We ran r2SCAN on HSE06 geometries on Ga on Si's site next to In on Si's site in diamond cubic Si (Fd-3m) (charge -1, spin 1/2, about C3v symmetry, nucleus: Si with 4 Si at 2.35 to 2.36 Å, 7.94 Å from the atom with the most spin, mean of 3 alike) and found that its spin density integrated over the atom's Voronoi cell is 0.012 electrons.
We ran DD-PBE0 on HSE06 geometries on Y on Si's site in 4H-SiC (P63mc) (4H polytype, charge 0, spin 1/2, on the quasi-cubic site of Si, about Cs symmetry, nucleus: Y with 5 C at 2.20 to 2.91 Å, part of the defect, 2.23 Å from the atom with the most spin) and found that its spin density integrated over the atom's Voronoi cell is 0.086 electrons.